First-principles data

Ca3AuN [#221], crystal structure from r2SCAN by DFT (PBEsol) -> ρ₀λ product (constant mean free path approximation) 21.6 ×10⁻¹⁶ Ω m²
ScRuSi [Pnma], r2SCAN structure, axes b < a < c by r2SCAN meta-GGA -> ρλ along the a axis at constant λ 24.1 ×10⁻¹⁶ Ω m², ρλ along the b axis at constant λ 9.78 ×10⁻¹⁶ Ω m², c-axis ρ₀λ figure of merit in the constant-mean-free-path approximation 13.0 ×10⁻¹⁶ Ω m², ρ×λ figure of merit (constant mean free path, from the isotropic average of the conductivity tensor) 13.6 ×10⁻¹⁶ Ω m²
Ca5Pt3 [#140], crystal structure from r2SCAN by HSE06 hybrid DFT -> ρλ along the a axis at constant λ 34.4 ×10⁻¹⁶ Ω m², c-axis ρ₀λ figure of merit in the constant-mean-free-path approximation 28.2 ×10⁻¹⁶ Ω m², ρ×λ figure of merit (constant mean free path, from the isotropic average of the conductivity tensor) 32.0 ×10⁻¹⁶ Ω m²
Zr6PtSb2 [#189], crystal structure from r2SCAN by DFT (PBEsol) -> ρλ along the a axis at constant λ 45.8 ×10⁻¹⁶ Ω m², c-axis ρ₀λ figure of merit in the constant-mean-free-path approximation 7.79 ×10⁻¹⁶ Ω m², ρ×λ figure of merit (constant mean free path, from the isotropic average of the conductivity tensor) 17.4 ×10⁻¹⁶ Ω m²
alpha-TiCr2 by TASK (remark: not checked against measurements) -> ρ₀λ product (constant mean free path approximation) 13.7 ×10⁻¹⁶ Ω m²
LaMgRh [#62], relaxed using the r2SCAN functional, b the shortest axis and c the longest by HSE06 hybrid DFT -> ρλ along the a axis at constant λ 30.0 ×10⁻¹⁶ Ω m², ρλ along the b axis at constant λ 18.4 ×10⁻¹⁶ Ω m², c-axis ρ₀λ figure of merit in the constant-mean-free-path approximation 43.0 ×10⁻¹⁶ Ω m², ρ×λ figure of merit (constant mean free path, from the isotropic average of the conductivity tensor) 27.0 ×10⁻¹⁶ Ω m²
Hf3Cu4Si4 [Immm], r2SCAN structure, axes a < b < c by HSE06 hybrid DFT -> ρλ along the a axis at constant λ 23.3 ×10⁻¹⁶ Ω m², ρλ along the b axis at constant λ 14.4 ×10⁻¹⁶ Ω m², c-axis ρ₀λ figure of merit in the constant-mean-free-path approximation 19.6 ×10⁻¹⁶ Ω m², ρ×λ figure of merit (constant mean free path, from the isotropic average of the conductivity tensor) 18.3 ×10⁻¹⁶ Ω m²
Pt2Al3 [#164], crystal structure from r2SCAN by r2SCAN + spin-orbit coupling -> ρλ along the a axis at constant λ 14.6 ×10⁻¹⁶ Ω m², c-axis ρ₀λ figure of merit in the constant-mean-free-path approximation 31.5 ×10⁻¹⁶ Ω m², ρ×λ figure of merit (constant mean free path, from the isotropic average of the conductivity tensor) 17.8 ×10⁻¹⁶ Ω m²
YCoIn5 [#123], crystal structure from r2SCAN by r2SCAN meta-GGA -> ρλ along the a axis at constant λ 16.6 ×10⁻¹⁶ Ω m², c-axis ρ₀λ figure of merit in the constant-mean-free-path approximation 28.4 ×10⁻¹⁶ Ω m², ρ×λ figure of merit (constant mean free path, from the isotropic average of the conductivity tensor) 19.2 ×10⁻¹⁶ Ω m²
Ca3Ir4Ge4 [#217], crystal structure from r2SCAN by HSE06 hybrid DFT -> ρ₀λ product (constant mean free path approximation) 28.0 ×10⁻¹⁶ Ω m²
SrGa2H2 [#164], crystal structure from r2SCAN by HSE06 hybrid DFT (remark: its Fermi surface is small, so slight doping could change this greatly) -> ρλ along the a axis at constant λ 257 ×10⁻¹⁶ Ω m², c-axis ρ₀λ figure of merit in the constant-mean-free-path approximation 324 ×10⁻¹⁶ Ω m², ρ×λ figure of merit (constant mean free path, from the isotropic average of the conductivity tensor) 276 ×10⁻¹⁶ Ω m²
KIn4 [I4/mmm], r2SCAN structure by HSE06 hybrid DFT -> ρλ along the a axis at constant λ 17.6 ×10⁻¹⁶ Ω m², c-axis ρ₀λ figure of merit in the constant-mean-free-path approximation 68.0 ×10⁻¹⁶ Ω m², ρ×λ figure of merit (constant mean free path, from the isotropic average of the conductivity tensor) 23.4 ×10⁻¹⁶ Ω m²